DFT results

According to PBEsol ΔSCF on HSE06 geometries, a Si atom (bonded to 1 F at 1.61 Å and 3 Si at 2.31 to 2.42 Å; bonded to the added F; 1.5 Å into the Si from the interface) at an O vacancy with added 2 F (charge 0; 0.4 Å into the amorphous SiO2 from the interface) in a stack of Si(001) with an overlayer of SiO2 (model 2) (remark: atoms' shifts narrowly missed their lab check; one small model of the interface; the frozen core made Si's shifts 12% too large in test molecules) has an E_B(Si 2p, with defect) − E_B(Si 2p, same atom without defect) of -0.08 eV, a Si 2p ΔBE, initial-state part (with defect minus without, same atom) of -0.14 eV and a final-state relaxation contribution to the Si 2p BE shift vs. the same atom with no defect of 0.06 eV.